Calculated properties

Sn2Cd2Se3Te (P4/mmm), on the lattice of Sn2Ge2Se3Te / GGA-PBEsol / electronic DOS in a window of about ±0.2 eV centered on the Fermi energy: 0.191 states/eV per atom
cubic BP / DFT-LDA / mass density: 3.049 g/cm3 / average nearest-neighbor distance: 1.948 angstrom / unit-cell parameter a: 4.499 angstrom / average distance from the B site to its 4 nearest neighbors: 1.948 angstrom; vs experiment: density 2.9693 g/cm³ (zincblende), a = 4.54 Å (300 K)
FeClI, 2D sheet / GGA-PBE / net magnetic moment μ: 1.33 μB/atom
hexagonal MgS (P63mc, hexagonal), (0001) in-plane biaxial strain of +2.4% / DFT-LDA / total energy per atom referenced to zero strain: 7.556 meV/atom / average in-plane stress (σxx + σyy)/2 (tensile > 0): 2.261 GPa
orthorhombic In2BSb3 (Imm2, orthorhombic) / r2SCAN meta-GGA / E_f: 0.09 eV/atom
TiSnS2Se2, 2D sheet, in-plane strain: +3%, biaxial / revPBE (remark: doubtful: it includes the strain energy of another functional's geometry) / total energy per atom referenced to zero strain: 3.163 meV/atom
trigonal GeSi5 (P3m1, trigonal), P = 3 GPa / DFT-LDA / theoretical electronic band gap: 0.54 eV
MnHgSe2 (Cm), +3% uniaxial strain along [001] / PBE0 / maximum local spin moment: 4.395 Bohr magnetons
Sc2AlIn3N6 (C2/m), +3.38% shear strain between [100] and [010] / GW (G₀W₀@PBEsol) / theoretical electronic band gap: 2.64 eV
tetragonal RuPt (P4/mmm, tetragonal), (001) biaxial strain, ε∥ = +1.6%, ε⊥ = 0 / rSCAN / electronic DOS in a window of about ±0.2 eV centered on the Fermi energy: 1.401 states/eV per atom / ⟨vF⟩: 4.667 10⁵ m/s
W3MnCo4P4 (Pm), -0.8% biaxial strain in the (010) plane / GGA-PBEsol (remark: doubtful) / average in-plane stress (σxx + σyy)/2 (tensile > 0): -2.448 GPa
orthorhombic Lu2CoO4 (Pnma, orthorhombic) / PBE+U / unit-cell parameter a: 10.45 angstrom / length of lattice vector b: 3.430 angstrom / c-axis lattice parameter: 10.84 angstrom